DFT results

With MEAM (force field), we obtain for fcc iridium (Fm-3m, cubic) (shear strain of +1.5% between the [110] and [001] directions) an energy relative to the unstrained cell of 2.678 meV/atom and a shear stress of 4.042 GPa.
Calculations on monoclinic Al1 Lu2 Nb1 O7 (Cm, monoclinic) (biaxially strained by -0.8% in the (001) plane) with MACE-MPA-0 (machine-learned potential) yield an energy relative to the unstrained cell of 1.186 meV/atom and a mean in-plane stress, positive in tension of -1.663 GPa.
With DFT (r2SCAN), we obtain for tetragonal Fe6 Ni7 Pt1 (P4/mmm, tetragonal) (at a pressure of 6 GPa) a net magnetic moment of 1.57 μB/atom.
With DFT (r2SCAN), we obtain for Ba3Al2In4 (C2/m) (at 3 GPa) a lattice constant a of 12.03 Å, a lattice constant b of 4.938 Å, a lattice constant c of 9.484 Å, a density of 5.660 g/cm³, a mean distance to the nearest neighbour of 3.003 Å and a shortest distance from Al to its first shell of neighbours of 2.743 Å.
With DFT (PBEsol), we obtain for tetragonal In1 Ti8 (I4/mmm, tetragonal) a formation energy of -0.07 eV/atom.
Calculations on monoclinic Ba2 Pb1 S4 Sr1 (P2/m, monoclinic) with hybrid DFT (HSE06) yield a volume of 29.9 Å³/atom.
Calculations on Na3TaSe4 (I-42m) with GAM yield a volume of 33.8 Å³/atom.
In the lab, unstrained Si3N4 (amorphous, noncrystalline) shows a refractive index of 2.022 (at 619.9 nm). Calculations on γ-trisilicon tetranitride (Fd-3m, cubic) (biaxially strained by +3% in the (111) plane) with hybrid DFT (HSE06) yield an onset of strong absorption (10 per μm) of 6.856 eV, a reflectance at 589 nm of 13.58 %, a refractive index at 589 nm of 2.167, an extinction coefficient at 589 nm of 0.000, a refractive index at 193 nm of 2.610 and an extinction coefficient at 193 nm of 0.075.
With MACE-MPA-0 (machine-learned potential), we obtain for trigonal Ge2 Ni2 Pd5 Si2 (P3m1, trigonal) an elastic constant C11 of 199.8 GPa, an elastic constant C12 of 136.8 GPa, an elastic constant C13 of 112.1 GPa, an elastic constant C33 of 128.2 GPa and an elastic constant C44 of -39.74 GPa.
With DFT (r2SCAN), we obtain for trigonal Mo2 Ru3 (P3m1, trigonal) (uniaxial ε_[0001] = +1.5%, ε⊥ = 0) a density of states within about 0.2 eV of the Fermi level of 0.904 states/eV per atom, an energy relative to the unstrained cell of 5.162 meV/atom and a uniaxial stress, positive in tension of 7.790 GPa.
Calculations on rhombohedral Br1 Fe1 Te1 (R3m, rhombohedral) with r²SCAN+rVV10 (remark: not the ground state; doubtful: it relaxed to a cell whose proportions differ from the given one's by over 8%) yield a calculated band gap of 0.00 eV.
Calculations on Rb2MoOCl5 (I4mm) with DFT (PBEsol) yield a volume of 26.6 Å³/atom.
With PET-MAD-S 1.6 (machine-learned potential), we obtain for orthorhombic silver tetrathioarsenate (Pmn21, orthorhombic) a formation energy of -0.17 eV/atom.
With hybrid DFT (HSE06), we obtain for orthorhombic Al1 Cs1 Te2 (Immm, orthorhombic) (at a pressure of 2 GPa) a calculated smallest direct gap of 2.668 eV.
With rev-vdW-DF2, we obtain for trigonal tantalum heminitride (P-31m, trigonal) (uniaxial ε_[1-100] = +2.4%, ε⊥ = 0) a density of states within about 0.2 eV of the Fermi level of 0.368 states/eV per atom.
With PET-MAD-S 1.6 (machine-learned potential), we obtain for monoclinic F6 In1 Pd1 (P21/c, monoclinic) a shear modulus (Hill average) of 22.51 GPa, a Young's modulus (Hill average) of 54.99 GPa, a highest zone-centre vibration of the computed cell of 575.2 cm⁻¹, an energy relative to the P-1 order of -68.83 meV/atom, a Poisson's ratio (Hill average) of 0.221 and a longitudinal speed of sound in a polycrystal of 3.502 km/s.